Computed values

detailed balance with unit sticking on r2SCAN+rVV10//rev-vdW-DF2 run on Al(CH3CH(CH2)CH3)2(Me-amd) adsorbed on Al/Cu-terminated θ-CuAl2(101), Me-amd: N,N'-dimethylacetamidinate (remark: the same calculation in rev-vdW-DF2 missed its lab check on binding energies) finished: lg(k_des/s⁻¹) at T = 200 °C = 1.8, lg(k_des/s⁻¹) at T = 300 °C = 5.0, lg(k_des/s⁻¹) at T = 400 °C = 7.2
detailed balance with unit sticking on r2SCAN+rVV10//rev-vdW-DF2 run on Al(CH3)Cl2 adsorbed on Al/Cu-terminated η2-CuAl(001) (axes b < c < a) (remark: the same calculation in rev-vdW-DF2 missed its lab check on binding energies) finished: lg(k_des/s⁻¹) at T = 200 °C = -5.7, lg(k_des/s⁻¹) at T = 300 °C = -1.7, lg(k_des/s⁻¹) at T = 400 °C = 1.0